Computed values

We ran r2SCAN on the (11-20) face of rhombohedral Pt2PdGe4 [R-3m, No. 166] (4.0-Å-thick slab) and found that its γ_surf is 0.9 J m-2.

When Rb2HOCl [P21/m] is calculated with r2SCAN, the atomic volume is 24 A^3/atom.

We ran PBEsol on YCu4Ga2 [I4/mmm] and found that its near-Fermi-level density of states (DOS, window half-width ≈ 0.4 eV) is 0.327 states/eV per atom.

We ran PBEsol on the (101) face of tetragonal Sc3ZnAl2 [P4/mmm, No. 123] (12.5-Å-thick slab) and found that its γ_surf is 1.7 J m-2.

When neutral interstitial tellurium in orthorhombic RbTe [Pbam, No. 55] (32-site supercell) is calculated with PBEsol, the maximum host-atom displacement is 2.658 angstrom.

When the (001) face of CrB-type MnB (8.8-Å-thick slab) is calculated with r2SCAN, the γ_surf is 2.9 J m-2.

When the neutral molybdenum vacancy in orthorhombic VMo2NbO8 [Cmmm, No. 65] (vs. pure elements, 24 atoms/cell) is calculated with MS1 (remark: not the ground state; doubtful: it includes the strain energy of another functional's geometry), the defect formation enthalpy ΔH_f is 2.9 eV.

When the (010) surface of Y6NiBr10 [P-1] (8.1 Å film) is calculated with r2SCAN+rVV10, the γ_surf is 0.2 J m-2.

We ran PBEsol on the (100) face of orthorhombic V5Au [Cmmm, No. 65] (8.7-Å-thick slab) and found that its near-Fermi-level density of states (DOS, window half-width ≈ 0.2 eV) is 1.240 states/eV per atom.

When Te substituting for Cu in CaCuO2 [P4/mmm] (1 in 8) is calculated with BEEF-vdW, the near-Fermi-level density of states (DOS, window half-width ≈ 0.4 eV) is 0.148 states/eV per atom.

We ran WC on hexagonal TiNb2Zn6 [P6/mmm, No. 191] and found that its near-Fermi-level density of states (DOS, window half-width ≈ 0.2 eV) is 0.583 states/eV per atom.

When the (001) face of orthorhombic SrMgGe [Pnma, No. 62] (8.5-Å-thick slab) is calculated with r2SCAN+D3(BJ), the γ_surf is 0.9 J m-2.

When the (110) face of tetragonal IrCo2Al [P4/mmm, No. 123] (3.7-Å-thick slab) is calculated with PBEsol, the WF is 4.9 eV.

We ran MS-PBEl on the (101) face of tetragonal Cs2RuO2Cl4 [I4/mmm, No. 139] (11.6-Å-thick slab) and found that its valence band maximum below the vacuum level is 6.2 eV.

When a neutral tin-on-selenium antisite (next to 6 Pb) in rhombohedral Pb3SnSe2Te2 [R3m, No. 160] (vs. pure elements, 32 atoms/cell) is calculated with r2SCAN (remark: doubtful), the defect formation enthalpy ΔH_f is 2.7 eV.

When the (100) face of tetragonal Ba3LaO4 [I4/mmm, No. 139] (5.4-Å-thick slab) is calculated with HSE06 (remark: doubtful: it includes the strain energy of another functional's geometry), the γ_surf is 0.2 J m-2.

We ran BLYP on the (110) face of cubic HfRu2Ge [Fm-3m, No. 225] (6.6-Å-thick slab) and found that its WF is 3.7 eV.

When the (010) surface of Li2O [Pnma] (4.6 Å film) is calculated with r2SCAN, the γ_surf is 0.9 J m-2.

When BaCaPt [P4/nmm] is calculated with r2SCAN+SOC (remark: doubtful), the near-Fermi-level density of states (DOS, window half-width ≈ 0.2 eV) is 0.494 states/eV per atom.

We ran HSE06 on the neutral niobium vacancy (site 5 of 5) in orthorhombic Nb12Pd3In [Pmmm, No. 47] (32-site supercell) and found that its near-Fermi-level density of states (DOS, window half-width ≈ 0.4 eV) is 0.770 states/eV per atom.

When the (10-10) surface of MgZn2O3 [P-3m1] (10.4 Å film) is calculated with LDA, the valence band maximum below the vacuum level is 5.6 eV.

When the (10-10) face of trigonal Pt3Pd2Cu [P-3m1, No. 164] (4.7-Å-thick slab) is calculated with EAM (force field), the γ_surf is 2.3 J m-2.

We ran PBEsol on orthorhombic Ga2Al3As3Sb2 [Imm2, No. 44] and found that its electron effective mass m* is 0.08 m0.

We ran r2SCAN+D3(BJ)-ATM on Al substituting for Si (next to 1 C) in Ge3SiC [Cm] (7.14% Al) and found that its near-Fermi-level density of states (DOS, window half-width ≈ 0.4 eV) is 0.058 states/eV per atom.

We ran r2SCAN+rVV10 on substitutional phosphorus on the carbon site in triclinic Zr4CN3 [P-1, No. 2] (on 1 of 4 sublattice sites) and found that its near-Fermi-level density of states (DOS, window half-width ≈ 0.4 eV) is 0.299 states/eV per atom.

We ran HISS on neutral interstitial sulfur in triclinic PVS4 [P-1, No. 2] (36-site supercell) and found that its M_tot per cell is 0.000 Bohr magnetons and its largest local spin magnetic moment μ_spin is 1.726 Bohr magnetons.

We ran r2SCAN on Y2O [Fddd] and found that its a-axis lattice constant is 6.718 angstrom, its b lattice parameter is 6.719 angstrom, its length of lattice vector c is 10.72 angstrom, its density ρ is 5.319 g cm⁻³, its mean distance to the closest neighbouring atom is 2.383 angstrom and its mean nearest-neighbour (NN) distance of oxygen for a coordination number of 6 is 2.418 angstrom.

When the neutral nickel vacancy (site 1 of 2) in tetragonal Mg5CuNi2O8 [P4/mmm, No. 123] (32-site supercell) is calculated with PBEsol, the near-Fermi-level density of states (DOS, window half-width ≈ 0.4 eV) is 0.215 states/eV per atom, the near-E_F spin polarization is 0.97 %, the M_tot per cell is 3.24 Bohr magnetons and the largest local spin magnetic moment μ_spin is 1.374 Bohr magnetons.

When the (101) face of tetragonal Hf4NiSi [P4/mcc, No. 124] (6.0-Å-thick slab) is calculated with r2SCAN, the near-Fermi-level density of states (DOS, window half-width ≈ 0.2 eV) is 0.964 states/eV per atom.

When the (110) face of tetragonal Y3Au2Zn [P4/mmm, No. 123] (10.1-Å-thick slab) is calculated with HSE06, the WF is 3.5 eV.

We ran SevenNet-l3i5 (machine-learned potential) on Sr3SeTe2 [Immm] and found that its K_0 is 32 GPa.

We ran r2SCAN on a neutral La vacancy (next to 3 As, 1 Se and 2 Te) in La6As3TeSe2 [P-1] (36-atom cell) and found that its average outward displacement of the defect's nearest neighbors is 0.025 angstrom and its maximum host-atom displacement is 0.130 angstrom.